Computed values

compound  method  segregation energy normalized by the number of defects [eV]  grain-boundary energy γ$_{GB}$ [J/m2]  excess volume per unit grain boundary area [Å]  grain boundary specific resistivity [fΩ m²]
(11$\bar{2}$2) ruthenium grain boundary containing an interstitial oxygen impurity in cavity 1  r2SCAN  -0.38  0.53  0.342  0.545